First-principles data

compound & system & theory & remark & result \\
\hline
amorphous In-Ga-Zn oxide (In:Ga:Zn = 2:1:1) & O atom (bonded to 2 In and 1 Zn; 3.57 Å from the defect) at interstitial H (charge -1; as H on metal; nearest metals Zn at 1.6 Å, In at 2.1 Å, Ga at 2.7 Å, Zn at 2.8 Å and In at 3.2 Å) & LAK on r²SCAN geometries & such values missed their lab check; a learned potential made the glass; usually not the lowest form at this charge & ¹⁷O QCC (C_Q) 2.30 MHz \\
a-In–Ga–Zn–O with cation ratio In:Ga:Zn = 10:1:1 & O atom (bonded to 4 In; 3.78 Å from the defect) at an O vacancy (charge +2; the missing O was bonded to 4 In; nearest metals In at 2.1 Å, In at 2.3 Å, In at 2.7 Å, In at 2.9 Å and In at 3.2 Å) & HSE06 on r²SCAN geometries & such values missed their lab check; a learned potential made the glass & ¹⁷O QCC (C_Q) -2.61 MHz \\
a-InGaZnO4 (low density, 5.24 g/cc) & O atom (bonded to 1 In, 1 Ga and 1 Zn at 1.80 to 2.11 Å), defect-free, quenched sample 4 & DFT (r2SCAN) & such values missed their lab check; a learned potential made the glass & ¹⁷O QCC (C_Q) 4.73 MHz; electric field gradient asymmetry parameter 0.48 \\
a-In–Ga–Zn–O with cation ratio In:Ga:Zn = 2:1:3 & O atom (bonded to 3 In and 1 Zn at 1.97 to 2.30 Å), defect-free, quenched sample 1 & r²SCAN with semicore states & such values missed their lab check; a learned potential made the glass & ¹⁷O QCC (C_Q) -2.01 MHz \\
a-In–Ga–Zn–O with cation ratio In:Ga:Zn = 4:1:1 & O atom (bonded to 3 In and 1 Zn; 2.49 Å from the defect) at an O vacancy holding one H (charge -1; as H on metal; the missing O was bonded to 1 In and 2 Ga; nearest metals Zn at 1.7 Å, In at 1.8 Å, In at 2.3 Å, In at 2.4 Å and Ga at 3.5 Å) & HSE06 on r²SCAN geometries & such values missed their lab check; a learned potential made the glass; metals trap two of the electrons, and in HSE06 such forms are almost never as stable as charge +1 & ¹⁷O QCC (C_Q) 1.84 MHz \\
amorphous oxide of In and Ga in the atomic ratio 3:1 & O atom (bonded to 4 In at 2.18 to 2.31 Å) (the lower in coupling of 2 such), defect-free, quenched sample 2 & DFT (r2SCAN) & such values missed their lab check; a learned potential made the glass & ¹⁷O QCC (C_Q) -2.63 MHz; electric field gradient asymmetry parameter 0.59 \\
a-In–Ga–Zn–O with cation ratio In:Ga:Zn = 5:1:3 & O atom (bonded to 3 In and 1 Zn at 1.93 to 2.21 Å), defect-free, quenched sample 1 & DFT (r2SCAN) & such values missed their lab check; a learned potential made the glass & ¹⁷O QCC (C_Q) 2.97 MHz; electric field gradient asymmetry parameter 0.77 \\
amorphous oxide of In and Zn in the atomic ratio 2:1 & O atom (bonded to 3 In; 3.70 Å from the defect) at an O vacancy (charge +2; the missing O was bonded to 3 In; nearest metals In at 2.1 Å, In at 2.6 Å, In at 3.4 Å, In at 3.5 Å and In at 3.5 Å) & LAK on r²SCAN geometries & such values missed their lab check; a learned potential made the glass; the sign means little, as η is near 1 & ¹⁷O QCC (C_Q) -4.67 MHz \\
a-In–Ga–Zn–O with cation ratio In:Ga:Zn = 2:1:2 & O atom (bonded to 1 In and 2 Zn; 3.06 Å from the defect) at interstitial H (charge -1; as H on metal; nearest metals In at 1.8 Å, Zn at 1.8 Å, In at 3.0 Å, Zn at 3.1 Å and Zn at 3.2 Å) & LAK on r²SCAN geometries & such values missed their lab check; a learned potential made the glass; usually not the lowest form at this charge & ¹⁷O QCC (C_Q) 4.09 MHz \\
a-In–Ga–Zn–O with cation ratio In:Ga:Zn = 2:2:1 & O atom (bonded to 1 In, 2 Ga and 1 Zn at 1.89 to 2.45 Å), defect-free, quenched sample 4 & DFT (r2SCAN) & such values missed their lab check; a learned potential made the glass & ¹⁷O QCC (C_Q) 3.67 MHz; electric field gradient asymmetry parameter 0.82 \\
amorphous oxide of Ga and Zn in the atomic ratio 1:2 & O atom (neighbours Ga at 1.81 Å (which has 4 O), Zn at 1.91 Å (4 O), Zn at 1.94 Å (4 O); 3.72 Å from the defect) at an O vacancy holding one H (charge +1; as H on metal; the missing O was bonded to 2 Ga and 1 Zn; nearest metals Ga at 1.7 Å, Zn at 2.9 Å, Ga at 3.0 Å, Zn at 3.4 Å and Zn at 3.4 Å) & HSE06 on r²SCAN geometries & such values missed their lab check; a learned potential made the glass & ¹⁷O QCC (C_Q) 6.16 MHz; electric field gradient asymmetry parameter 0.25 \\
amorphous oxide of In and Zn in the atomic ratio 1:5 & O atom (bonded to 4 Zn at 1.87 to 1.98 Å), defect-free, quenched sample 1 & r²SCAN with semicore states & such values missed their lab check; a learned potential made the glass; the sign means little, as η is near 1 & ¹⁷O QCC (C_Q) -1.38 MHz \\